Simulation summary

NbVF₆ in I4/mmm
functional: rMS-RPBEl
remark: doubtful: the run may have ended in a false, metastable or unconverged electronic or spin state
average DOS within approximately ±0.4 eV of the Fermi level: 0.519 states/eV per atom
largest local spin magnetic moment μ_spin: 2.437 μ_B

Ti2NbSi2 in P4/mbm
functional: rMS-RPBEl
average DOS within approximately ±0.4 eV of the Fermi level: 0.504 states/eV per atom

Mg2HgO3 in Cmcm
functional: AM05
average DOS within approximately ±0.4 eV of the Fermi level: 0.055 states/eV per atom

SrNi₂Zn₂ in Fmmm
functional: HSEsol
average DOS within approximately ±0.4 eV of the Fermi level: 0.319 states/eV per atom
highest phonon frequency at q = 0 for the cell used in the calculation: 215.0 cm-1

ordered In₀.₅Ga₁.₅PBi in Amm2
functional: optB86b-vdW
average DOS within approximately ±0.4 eV of the Fermi level: 0.132 states/eV per atom

ordered Ta₁.₅Nb₀.₅Ru in Amm2
functional: r²SCAN
average DOS within approximately ±0.4 eV of the Fermi level: 0.790 states/eV per atom
highest phonon frequency at q = 0 for the cell used in the calculation: 231.5 cm-1
energy of mixing ΔE_mix (reference states: Ta₂Ru and Nb₂Ru, both in space group I4/mmm): -1.218 meV/atom

BaAuSn3 in I4mm
functional: WC
average DOS within approximately ±0.4 eV of the Fermi level: 0.301 states/eV per atom

Sc₂CuRh₃Si₄ in C222
functional: HSE06
average DOS within approximately ±0.4 eV of the Fermi level: 0.319 states/eV per atom
highest phonon frequency at q = 0 for the cell used in the calculation: 515.4 cm-1
energy of mixing ΔE_mix (reference states: ScRh₂Si₂ and ScCu₂Si₂, both in space group I4/mmm): 25.59 meV/atom

Ta₃AlB₈ in P6/mmm
functional: PBEsol
average DOS within approximately ±0.4 eV of the Fermi level: 0.233 states/eV per atom
GH: 166.4 GPa
aggregate Young's modulus Y (VRH): 412.1 GPa
C11: 594.3 GPa
C12: 74.93 GPa
C13: 157.4 GPa

spinel MgTi₂O₄, +2% uniaxial strain along [001]
functional: r2SCAN+rVV10
average DOS within approximately ±0.4 eV of the Fermi level: 0.593 states/eV per atom

Hf₃TaV₂ in P4mm
functional: rVV10
average DOS within approximately ±0.4 eV of the Fermi level: 1.324 states/eV per atom

FePb in Cmmm
functional: HSE06
average DOS within approximately ±0.4 eV of the Fermi level: 0.335 states/eV per atom
spin polarisation of the electronic states near the Fermi level: 4.08 %
largest local spin magnetic moment μ_spin: 3.162 μ_B

ordered In₀.₅Ga₂.₅N₂As in P1
functional: HLE17
average DOS within approximately ±0.4 eV of the Fermi level: 0.044 states/eV per atom

ordered PdNi₂Zn₀.₅Cd₂.₅ in I4/mmm
functional: r²SCAN
average DOS within approximately ±0.4 eV of the Fermi level: 0.396 states/eV per atom

Ba3FeBi2O9 in P-3m1
functional: AM05+U
average DOS within approximately ±0.4 eV of the Fermi level: 0.083 states/eV per atom
spin polarisation of the electronic states near the Fermi level: -38.96 %
largest local spin magnetic moment μ_spin: 4.152 μ_B

ordered YTiSi₀.₇₅Ge₀.₂₅ in I4mm
functional: LDA
average DOS within approximately ±0.4 eV of the Fermi level: 1.117 states/eV per atom

Hf2Sn in Fmmm
functional: HSE06
average DOS within approximately ±0.4 eV of the Fermi level: 0.391 states/eV per atom
highest phonon frequency at q = 0 for the cell used in the calculation: 182.1 cm-1

Ti2AlC in R3m
functional: TASK
average DOS within approximately ±0.4 eV of the Fermi level: 0.364 states/eV per atom

Ta₈ZrNb in P-1
functional: LAK
average DOS within approximately ±0.4 eV of the Fermi level: 1.303 states/eV per atom

RuPb2 in I4/mcm, on the lattice of RuSn2
functional: r2SCAN-L
average DOS within approximately ±0.4 eV of the Fermi level: 0.719 states/eV per atom

Hf2TiCoV4Ge4 in Amm2
functional: r²SCAN
average DOS within approximately ±0.4 eV of the Fermi level: 0.678 states/eV per atom
highest phonon frequency at q = 0 for the cell used in the calculation: 328.9 cm-1

ordered Ta₀.₅Nb₀.₅PtS₃Se in Cm, -4.5% biaxial strain in the (001) plane, other dimensions held
functional: rVV10
average DOS within approximately ±0.4 eV of the Fermi level: 0.368 states/eV per atom
E_strained − E_unstrained: 37.31 meV/atom
average in-plane stress (tensile positive): -7.396 GPa

Mo₂WB₆ in R-3m
functional: r²SCAN
average DOS within approximately ±0.4 eV of the Fermi level: 0.375 states/eV per atom

HfTaN in P4/nmm
functional: HSEsol
average DOS within approximately ±0.4 eV of the Fermi level: 0.333 states/eV per atom